DFT-PBEsol predicts that HfZrN2(11-20) surface (P-6m2, hexagonal) (4.7 Å thin film) has a WF of 3.75 eV.